{"compound": "clean Mo(110)", "system": "Ru atom (bonded to 7 C, and to 3 Mo of the surface) of intact adsorbed (2,4-dimethylpentadienyl)(ethylcyclopentadienyl)ruthenium, coverage = 0.89/nm2", "method": "RPBE ΔSCF on r2SCAN+rVV10 geometries", "remark": "its lab check passed, but had no case like this; partly dissociated, with a bond stretched by over 18%; its calibration, in a metal, may not carry over; less sure for a transition metal in a compound", "Ru 3d5/2 core-level binding energy (CLBE, Fermi-level reference, aligned to one measured peak) [eV]": 279.89}
{"compound": "Pca2₁ HfO2 with Ba on 6.25% and Mo on 6.25% of the cation sites", "system": "stress-free, single Hf28Ba2Mo2O64 special quasirandom structure, collective polarization reversal through the nonpolar tetragonal intermediate", "method": "r2SCAN+rVV10", "remark": "this method missed its lab check; the tetragonal structure is distorted; real films switch at far lower fields", "forward-switching intrinsic E_c, from the steepest gradient of the energy–polarization path [MV/cm]": 9.9, "intrinsic coercive field from max. dE/dP along the path, backward switching [MV/cm]": 10.9}